Within binary-encounter-Bethe (BEB) theory on Hartree-Fock orbitals with an ωB97M-V threshold, gaseous GeHMe (name: hydrido(methyl)germanium) (remark: not checked against measurements) is found to have an electron-impact ionization rate coefficient (Maxwellian electrons, kT = 2 eV) of 4.6e-16 m³/s, an electron-impact ionization rate coefficient (Maxwellian electrons, kT = 3 eV) of 2.9e-15 m³/s, an electron-impact ionization rate coefficient (Maxwellian electrons, kT = 5 eV) of 1.5e-14 m³/s and an electron-impact ionization rate coefficient (Maxwellian electrons, kT = 10 eV) of 6.4e-14 m³/s.

gaseous Pd(hfac)2 (name: bis(hexafluoroacetylacetonato)palladium) was studied in binary-encounter-Bethe (BEB) theory on Hartree-Fock orbitals with an ωB97M-V threshold (remark: not checked against measurements; Hartree-Fock's electronic state may differ from DFT's), where its electron-impact ionization rate coefficient (Maxwellian electrons, kT = 2 eV) equals 2.1e-16 m³/s, its electron-impact ionization rate coefficient (Maxwellian electrons, kT = 3 eV) equals 2.1e-15 m³/s, its electron-impact ionization rate coefficient (Maxwellian electrons, kT = 5 eV) equals 1.8e-14 m³/s and its electron-impact ionization rate coefficient (Maxwellian electrons, kT = 10 eV) equals 1.3e-13 m³/s.